Calculated properties

Zn₂Hg₂SSe₂Te [Pmm2, #25] by r²SCAN → highest zone-center phonon frequency of the computed cell 248.4 cm^-1, ΔH_mix relative to Hg₄SSe₂Te (Pmm2) and Zn₄SSe₂Te (Pmm2) 19.80 meV atom⁻¹
BaSbO₃ [R3̄, #148] by HSE06 → highest zone-center phonon frequency of the computed cell 646.6 cm^-1
TaNb3As4 [C2] by r²SCAN → highest zone-center phonon frequency of the computed cell 289.1 cm^-1, ΔH_mix relative to TaAs (I41md) and NbAs (I41md) -1.325 meV atom⁻¹
RhPdZnIn [Cmm2, #35] by PET-OMat-S (machine-learned potential) (remark: doubtful: it relaxed to a cell whose proportions differ from the given one's by over 8%) → highest zone-center phonon frequency of the computed cell 195.1 cm^-1
InGa₃N₄ [P4̄3m, #215] by r²SCAN → highest zone-center phonon frequency of the computed cell 668.2 cm^-1, ΔH_mix relative to GaN (F4̄3m) and InN (F4̄3m) 45.60 meV atom⁻¹
Ca₂CdI₅Br [Cm, #8] by r2SCAN+D3(BJ) → highest zone-center phonon frequency of the computed cell 215.3 cm^-1, ΔH_mix relative to Ca₂CdI₆ (C2/m) and Ca₂CdBr₆ (C2/m) 2.282 meV atom⁻¹
LiMgZn₃Al [R3m, #160] by r²SCAN → highest zone-center phonon frequency of the computed cell 376.9 cm^-1, ΔH_mix relative to Mg₂Zn₃Al (R3̄m) and Li₂Zn₃Al (R3̄m) -20.70 meV atom⁻¹
NiIn [P6₃/mmc, #194] by MACE-MPA-0 (machine-learned potential) → highest zone-center phonon frequency of the computed cell 199.1 cm^-1
Na₂Li₄AcScP₄ [C2/m, #12] by HSE06 → highest zone-center phonon frequency of the computed cell 474.3 cm^-1, ΔH_mix relative to NaLi₂AcP₂ (P3̄m1) and NaLi₂ScP₂ (P3̄m1) 56.77 meV atom⁻¹
Cs₂Ag₂SiC₃ [Pmm2, #25] by r2SCAN+D3(BJ) → highest zone-center phonon frequency of the computed cell 2010 cm^-1
TePI [P3m1, #156] by r2SCAN+D3(BJ) → highest zone-center phonon frequency of the computed cell 312.7 cm^-1
HfZrTaNb₅S₁₂ [P1, #1] by HSE06 → highest zone-center phonon frequency of the computed cell 430.3 cm^-1, ΔH_mix relative to Zr₂TaNb₅S₁₂ (P1) and Hf₂TaNb₅S₁₂ (P1) 0.078 meV atom⁻¹